We ran r²SCAN on Cd₃FeSe₄ [P4̄m2] and found that its volume is 27.3 Å³/atom.
When CaY₂As₂ [P4/mbm] is calculated with PBE, the volume is 24.6 Å³/atom.
We ran r²SCAN on Lu₃RhAg₂Al₃ [P6̄2m] and found that its volume is 19.7 Å³/atom.
When Ca₃Rh₄CdIn₂ [P1̄] (NSP calculation) is calculated with r²SCAN, the volume is 21.4 Å³/atom.
When SrCuAs2 [P4/nmm] is calculated with PBE, the volume is 22.1 Å³/atom.
When CsNaMgI4 [I-4] is calculated with r²SCAN, the volume is 47.7 Å³/atom.
When Tl₃NiCl₅ [Cmcm] is calculated with r2SCAN+U, the volume is 26.7 Å³/atom.
When Tm₂PdPt₅B₂ [P4mm] is calculated with PBE, the volume is 15.8 Å³/atom.
When MgIrGa₂ [P4₂/mnm] is calculated with PBE, the volume is 18.6 Å³/atom.
We ran r²SCAN on Cs3CuCoO5 [P1] and found that its volume is 22.4 Å³/atom.
We ran r²SCAN on CrRu [Cmcm] and found that its volume is 13.6 Å³/atom.
We ran r²SCAN on TlFeO₂ [R3̄m] and found that its volume is 13.4 Å³/atom.
When Zn2AuGaO4 [R3m] is calculated with r²SCAN, the volume is 12.0 Å³/atom.
When BiIrSe [P3̄m1] is calculated with r2SCAN+rVV10, the volume is 24.9 Å³/atom.
We ran r²SCAN on Tl₂BiInO₄ [C2/c] and found that its volume is 19.6 Å³/atom.
When CuZnI₃ [C222₁] is calculated with r2SCAN+rVV10, the volume is 31.9 Å³/atom.
We ran PBE on Th₂AsI₂ [R3̄m] and found that its volume is 37.2 Å³/atom.
We ran r²SCAN on Mg₂NiH₆ [Fm3̄m] and found that its volume is 7.1 Å³/atom.
When LiYSF₂ [Cmcm] is calculated with r²SCAN, the volume is 14.4 Å³/atom.
We ran PBEsol on K₄(CO₃)(O₂) [P1̄] and found that its volume is 18.3 Å³/atom.
We ran r2SCAN+rVV10 on PaOsSe4 [P2/m] and found that its volume is 24.0 Å³/atom.
We ran PBE on PrFeB4 [Cmmm] and found that its volume is 10.3 Å³/atom.
When VMnFeSi [F4̄3m] is calculated with r²SCAN, the volume is 10.9 Å³/atom.
We ran r2SCANh on magnesium tin nitride [R3̄m] and found that its volume is 11.1 Å³/atom.